Q: What does r2SCAN+rVV10 give for the reaction C=C + HBr → C(Br)-CH of one molecule with one C=C bond in a-C:H (36 at.% H, C96H54) (at one 1.34 Å bond picked as typical, with the attacked C bonded to 1 H and 2 C, and the double bond's other C to 3 C at angles of 113° and 127° to the bond) (remark: the glass is a bond-switching model; the highest of 2 saddles)?
A: The change in zero-point energy from the isolated gas molecule and empty glass to the transition state is 0.10 eV.